First-principles data

crystal & symmetry & system & theory & remark & result \\
\hline
GeSi2O6 & C2, #5 & - & HSE06 & - & formation energy -2.5 eV/atom \\
Y2TiN2Se2 & I4_1/acd, #142 & - & r²SCAN & - & calculated least direct gap 0.89 eV \\
NiNb2O6 & Pbcn, #60 & - & r²SCAN & - & density 5.65 g/cm³; energy above competing phases -39 meV/atom; cohesive energy 6.39 eV/atom \\
Al2GeS2 & P-3m1, #164 & - & r2SCAN+D4 & - & magnetic moment 0.0 μB/atom \\
Mg3Si2Se6 & P-31c, #163 & - & r2SCAN+rVV10 & - & formation energy -1.0 eV/atom \\
FeGa(AsO4)2 & C2/m & - & r2SCAN+U & - & bulk modulus 101 GPa \\
CaGaAlSi & P3m1, #156 & - & r²SCAN & - & shear modulus 34 GPa; Young's modulus 86 GPa \\
ZnBeSi2N4 & Pmc2_1, #26 & - & HSE06 & - & volume 9 Å³/atom \\
Zn2GaPN4 & Pc, #7 & - & HSE06 & - & calculated least direct gap 4.31 eV \\
Cu3Ga & I4/mmm, #139 & - & r²SCAN & - & volume 12 Å³/atom \\
MgScTe2 & R-3m & interstitial H & r²SCAN & - & volume that one added H atom takes up 8.4 Å³; change of the cell's net moment with one H atom added 3.04 μB \\
Ti2SbTe2 & P6_3/mmc, #194 & (0001) surface & r²SCAN & - & work function 4.9 eV \\
InAl4N5 & I-4 & - & r²SCAN & - & formation energy -1.3 eV/atom \\
Na7C18(BH4)3 & P3m1, #156 & - & r2SCAN+rVV10 & - & mean surface energy of the equilibrium shape 0.55 J/m²; share of the equilibrium shape on its main form of face 75 %; flatness of the equilibrium shape 6.23; elongation of the equilibrium shape 1; sphericity of the equilibrium shape 0.56; formation energy of a 5 nm particle -0.093 eV per atom \\
Mg2ZnO3 & Immm & - & r²SCAN & or more & electrons' least distance to the next band, among the states near their edge 5.00 eV; electrons' distance to the next band at their edge 5.00 eV \\
TaNi2Se2 & Pnma & - & r2SCAN+rVV10 & - & barrier to sliding 1.68 meV/Å²; barrier to sliding, at the harder gap if there are two 1.68 meV/Å² \\